According to PBEsol, trigonal Mg2SiO4 (P-3m1, trigonal) ((10-10) plane strained biaxially by -1.5%) has a lattice constant c of 4.719 Å, a density of 3.238 g/cm³, a mean distance to the nearest neighbour of 1.763 Å, a shortest distance from Mg to its first shell of neighbours of 2.029 Å, a longest distance from Mg to its first shell of neighbours of 2.256 Å and a strain normal to the (10-10) plane of 1.361 %. Experiment gives unstrained Mg2SiO4 (forsterite, Pnma) a density of 3.22 g/cm³ (theoretical density).
At the PBEsol level, hexagonal Ti6VSiC4 (P-6m2, hexagonal) ((10-10) plane strained biaxially by +3%) shows a lattice constant c of 18.70 Å, a density of 4.621 g/cm³, a mean distance to the nearest neighbour of 2.203 Å, a shortest distance from V to its first shell of neighbours of 2.903 Å, a longest distance from V to its first shell of neighbours of 3.102 Å and a strain normal to the (10-10) plane of -1.604 %.
According to PBEsol, rhombohedral Co3SeSn2Te (R3m, rhombohedral) ((10-10) plane strained biaxially by -1.5%) has a lattice constant c of 13.90 Å, a density of 8.850 g/cm³, a mean distance to the nearest neighbour of 2.398 Å, a shortest distance from Te to its first shell of neighbours of 2.400 Å, a longest distance from Te to its first shell of neighbours of 2.400 Å and a strain normal to the (10-10) plane of 1.338 %.
According to PBEsol, w-BN (P63mc) (+1.6% biaxial strain in the (10-10) plane) has a lattice constant c of 4.273 Å, a density of 3.403 g/cm³, a mean distance to the nearest neighbour of 1.561 Å, a shortest distance from B to its first shell of neighbours of 1.561 Å, a longest distance from B to its first shell of neighbours of 1.601 Å and a strain normal to the (10-10) plane of -0.330 %. Experimentally, unstrained BN (wurtzite (B4), P63mc) has a = 2.55, c = 4.215 Å (X-ray powder diffraction). Experimentally, unstrained BN (wurtzite, P63mc) has a density of 3.49 g/cm³ (296 K).
According to r2SCAN, tetragonal HfTiS4 (I-4m2, tetragonal) ((100) plane strained biaxially by +1%) has a lattice constant c of 10.86 Å, a density of 4.423 g/cm³, a mean distance to the nearest neighbour of 2.437 Å, a shortest distance from S to its first shell of neighbours of 2.389 Å, a longest distance from S to its first shell of neighbours of 2.521 Å and a strain normal to the (100) plane of -0.438 %.
According to PBEsol, rhombohedral NiPO3 (R3m, rhombohedral) (remark: doubtful) has a lattice constant c of 7.147 Å and a mean distance from the Ni site to its 3 nearest neighbours of 1.901 Å.
At the PBEsol level, tetragonal RbLaSn2O6 (P4/mmm, tetragonal) ((100) plane strained biaxially by +1.5%) shows a lattice constant c of 8.310 Å, a density of 6.688 g/cm³, a mean distance to the nearest neighbour of 2.208 Å, a shortest distance from Rb to its first shell of neighbours of 2.887 Å, a longest distance from Rb to its first shell of neighbours of 3.155 Å and a strain normal to the (100) plane of -0.865 %.
According to PBE, tetragonal TiNi2AuZn2 (P4mm, tetragonal) ((100) plane strained biaxially by -2.4%) has a lattice constant c of 9.302 Å, a density of 9.874 g/cm³, a mean distance to the nearest neighbour of 2.568 Å, a shortest distance from Ti to its first shell of neighbours of 2.573 Å, a longest distance from Ti to its first shell of neighbours of 3.089 Å and a strain normal to the (100) plane of 4.496 %.
At the PBE level, trigonal ZrSiC2 (P3m1, trigonal) (remark: doubtful) shows a lattice constant c of 11.13 Å.
According to PBE+D3(BJ), BiSb3SeTe5 (R3m) (-0.75% uniaxial strain along [001]) has a lattice constant c of 58.72 Å, a density of 6.933 g/cm³, a mean distance to the nearest neighbour of 3.007 Å, a shortest distance from Bi to its first shell of neighbours of 3.042 Å and a longest distance from Bi to its first shell of neighbours of 3.245 Å.
At the PBE level, rhombohedral MgZnSn2O6 (R3, rhombohedral) ((11-20) plane strained biaxially by +1%) shows a lattice constant c of 14.45 Å, a density of 5.870 g/cm³, a mean distance to the nearest neighbour of 2.062 Å, a shortest distance from Zn to its first shell of neighbours of 2.052 Å, a longest distance from Zn to its first shell of neighbours of 2.071 Å and a strain normal to the (11-20) plane of -0.752 %.
According to PBE, rhombohedral In4GaAl2P7 (R3m, rhombohedral) (uniaxial strain ε = +1.5% along [11-20]) has a lattice constant c of 69.86 Å, a density of 3.929 g/cm³, a mean distance to the nearest neighbour of 2.458 Å, a shortest distance from P to its first shell of neighbours of 2.370 Å, a longest distance from P to its first shell of neighbours of 2.585 Å and a mean transverse strain of -0.380 %.